r²SCAN+rVV10 predicts that the reaction Ru(acac)2(CO)2 → Ru(acac)2(CO)* + CO* (Ru(acac)2(CO)2 = bis(acetylacetonato)dicarbonylruthenium) on bare Ru(0001) surface (simulation cell cross-section 1.57 nm²) (remark: this method missed its lab check on barriers) has a ΔETS (vs. separated reactants) of -3.82 eV.
ωB97M-V//r²SCAN+rVV10 predicts that the reaction N-H* + HfCp2Cl2 → N-Hf(C5H5)2Cl* + HCl (HfCp2Cl2 = dichlorobis(cyclopentadienyl)hafnium) at a full inhibitor layer of acetylacetone (enol) (bound by Hacac + NH2* → C5H7O2* + NH3; 3.4 per nm²), less one molecule per cell, on non-crystalline Si3N4 with 4.3 surface NH2 and 4.3 surface NH per square nanometer (simulation cell cross-section 1.16 nm²) (remark: not checked against measurements; from a constrained structure, not a true saddle; its edge-sharing tetrahedra may be unusually reactive; one patch of a glass that a learned potential made; the products lie above the transition state; the slab has a lower form) has a ΔETS (vs. separated reactants) of 1.56 eV and a change in transition-state energy due to the inhibitor (inhibited − uninhibited, most favorable site on each) of 1.60 eV.